Calculations on wurtzite GaN with Sr on 25% of the cation sites and Si on 25% of the cation sites (stress-free, one quasi-random Ga24Sr12Si12N48 cell) with HSE06 on r2SCAN+rVV10 geometries (remark: this method missed its lab check) yield a computed band gap (counting any defect levels) of 2.0 eV. With PBE0-D3(BJ)//ωB97X-D3(BJ), we obtain for the oxidative addition RhCl(CO)(g) + Cl2(g) → RhCl3(CO)(g) (remark: the same calculation in ωB97M-V missed its lab check on transition metals' reaction enthalpies) a ΔrH(298 K) of -201.0 kJ mol⁻¹. With HISS, we obtain for interstitial H near the interface of HfO2 on GaN(0001) (0.1 Å into the GaN from interface 2, the N face, (000-1), of GaN against HfO2, bonded to 1 N at charge +1, bonded to 3 Hf at charge -1) (remark: one site in one model; includes a wider rearrangement of the stack; not converged with the cell's size; the same calculation in HSE06 missed its lab check) an ε(+1/-1) − E_VBM, GaN of 2.74 eV. With RPBE//rev-vdW-DF2, we obtain for the reaction Hf(cyclo[CCHCHCHCH])(NH)* → Hf(cyclo[CCHCHCHCH])* + NH* on Hf/N-terminated HfN(100) (remark: this method puts whole depositions too far uphill) a surface reaction energy ΔE, each adsorbate in its own cell of 1.80 eV.